* amorphous InGaZnO4, O atom (bonded to 1 In, 1 Ga and 1 Zn; 2.98 Å from the defect) at an O vacancy (charge 0; the missing O was bonded to 2 In, 1 Ga and 1 Zn; nearest metals Ga at 1.4 Å, In at 2.0 Å, Zn at 2.5 Å, In at 2.7 Å and Zn at 3.2 Å): DFT-r2SCAN (remark: not checked against measurements; a learned potential made the glass; with the core hole its sign may differ) initial-state O 1s binding-energy shift (relative to its element's mean in the defect-free film) -0.19 eV, initial-state O 1s binding-energy shift (relative to the same atom without the defect) -0.04 eV